DFT results

The (11-20) surface of ZrNiAuAl (space group P-3m1) (t_film = 10.6 Å) was studied in SOGGA, where its density of states within about 0.2 eV of the Fermi energy equals 0.653 states/eV per atom.

Ti2Ni3 (space group Cmcm) was studied in PBEsol, where its density of states within about 0.2 eV of the Fermi energy equals 0.723 states/eV per atom.

The (10-10) surface of YRuCo2Ga4 (space group R-3m) (3.5 Å film) was studied in HSE12s, where its density of states within about 0.2 eV of the Fermi energy equals 0.440 states/eV per atom, its spin polarization near the Fermi level equals 3.88 % and its maximum site-projected spin moment equals 2.036 μ_B.

Within AM05, the (100) surface of LaZr2Ga2 (space group I4/mmm) (8.5 Å film) is found to have a density of states within about 0.2 eV of the Fermi energy of 1.389 states/eV per atom.

A film, in (10-10) orientation, of ScPd2Sn (thickness ≈ 12 Å, indices referred to the ordered cell, Ni substituted for the outermost Pd) was studied in HSE06, where its density of states within about 0.2 eV of the Fermi energy equals 0.382 states/eV per atom.

The (100) surface of Ag4Al3 (space group Immm) (t_film = 7.6 Å) was studied in HSE06, where its density of states within about 0.2 eV of the Fermi energy equals 0.243 states/eV per atom.

The (010) surface of ordered Sn0.4Si0.2Ge0.4 (space group C2/m) (t_film = 7.6 Å) was studied in r²SCAN+rVV10, where its density of states within about 0.2 eV of the Fermi energy equals 0.472 states/eV per atom.

Within LDA, YZnRhGe2 (space group I-4m2) is found to have a density of states within about 0.2 eV of the Fermi energy of 0.378 states/eV per atom.

Within r2SCAN, the (001) surface of ZrRh8Sb2 (space group Immm) (t_film = 18.2 Å) is found to have a density of states within about 0.2 eV of the Fermi energy of 0.909 states/eV per atom.

The (101) surface of Ba4AgIn (space group P4/mmm) (t_film = 7.9 Å) was studied in r2SCAN, where its density of states within about 0.2 eV of the Fermi energy equals 0.935 states/eV per atom.

TiV4Cr (space group C2/m) was studied in r2SCAN, where its density of states within about 0.2 eV of the Fermi energy equals 1.479 states/eV per atom.

Within HSE06, the (10-10) surface of Y3PtPd2Sn3 (space group P-62m) (t_film = 6.4 Å) is found to have a density of states within about 0.2 eV of the Fermi energy of 0.546 states/eV per atom.

The (100) surface of gallium antimonide (GaSb) (space group I-4m2) (t_film = 13.6 Å) was studied in HSEsol, where its density of states within about 0.2 eV of the Fermi energy equals 0.338 states/eV per atom.

The (11-20) surface of RuIrPd (space group P3m1) (t_film = 8.1 Å) was studied in SCAN+rVV10, where its density of states within about 0.2 eV of the Fermi energy equals 1.226 states/eV per atom.

The (100) surface of MnAu2Ag (space group I-4m2) (4.0 Å film) was studied in PBEsol+SOC (remark: doubtful), where its density of states within about 0.2 eV of the Fermi energy equals 0.498 states/eV per atom.

Within LDA, Ir3Co2 (space group R-3m) is found to have a density of states within about 0.2 eV of the Fermi energy of 1.284 states/eV per atom, a spin polarization near the Fermi level of -11.74 % and a maximum site-projected spin moment of 1.359 μ_B.

A film, in (100) orientation, of AgAl (roughly 9 Å in thickness, corresponding to a {110} face of the cubic parent) was studied in HSE06, where its density of states within about 0.2 eV of the Fermi energy equals 0.320 states/eV per atom.

CaHf4Zn5 (space group P4/mmm) was studied in r2SCAN, where its density of states within about 0.2 eV of the Fermi energy equals 0.345 states/eV per atom.

The (11-20) surface of InGa2B2Sb5 (space group R3m) (t_film = 6.1 Å) was studied in optPBE-vdW, where its density of states within about 0.2 eV of the Fermi energy equals 0.166 states/eV per atom.

Within r²SCAN+SOC, the (100) surface of TlSe-type In0.5Ga0.5Se (t_film = 8.1 Å) is found to have a density of states within about 0.2 eV of the Fermi energy of 0.122 states/eV per atom.

The (101) surface of Ti5Zn4Al (space group P4/mmm) (8.3 Å film) was studied in PBEsol, where its density of states within about 0.2 eV of the Fermi energy equals 1.117 states/eV per atom, its spin polarization near the Fermi level equals -1.99 % and its maximum site-projected spin moment equals 1.059 μ_B.

The (110) surface of Au4CuGa2 (space group Pbam) (t_film = 10.9 Å) was studied in r2SCAN, where its density of states within about 0.2 eV of the Fermi energy equals 0.290 states/eV per atom.

Ti5Sb (space group Cmmm) was studied in HSE06, where its density of states within about 0.2 eV of the Fermi energy equals 0.769 states/eV per atom.

The (110) surface of NbNi2Sn (space group Fm-3m) (t_film = 10.8 Å) was studied in HSE12s, where its density of states within about 0.2 eV of the Fermi energy equals 0.387 states/eV per atom.

Within SG4, the (001) surface of Ta2WMo8 (space group C2/m) (t_film = 20.5 Å) is found to have a density of states within about 0.2 eV of the Fermi energy of 0.691 states/eV per atom.

Within rev-vdW-DF2, the (10-10) surface of Hf5MoN6 (space group P-62m) (9.2 Å film) is found to have a density of states within about 0.2 eV of the Fermi energy of 0.458 states/eV per atom.

Within HSE06, the (10-10) surface of ZrNi2Sn (space group P63/mmc) (7.3 Å film) is found to have a density of states within about 0.2 eV of the Fermi energy of 0.340 states/eV per atom.

Within PBEsol, the (0001) surface of Fe2Co2Ge (space group R-3m) (t_film = 12.4 Å) is found to have a density of states within about 0.2 eV of the Fermi energy of 0.627 states/eV per atom, a spin polarization near the Fermi level of -16.22 % and a maximum site-projected spin moment of 2.880 μ_B.

The (010) surface of SrLa7 (space group Immm) (t_film = 11.4 Å) was studied in vdW-DF2, where its density of states within about 0.2 eV of the Fermi energy equals 1.546 states/eV per atom.

Within PBEsol, the (110) surface of CoCu3Al4 (space group P4/mmm) (t_film = 4.1 Å) is found to have a density of states within about 0.2 eV of the Fermi energy of 0.485 states/eV per atom and a maximum site-projected spin moment of 0.562 μ_B.

The (100) surface of LaRuGe (space group P4/nmm) (t_film = 12.9 Å) was studied in HSE06, where its density of states within about 0.2 eV of the Fermi energy equals 0.490 states/eV per atom.

The (010) surface of Ti3C2O (space group C2/m) (t_film = 4.5 Å) was studied in r²SCAN+D3(BJ)-ATM, where its density of states within about 0.2 eV of the Fermi energy equals 0.305 states/eV per atom.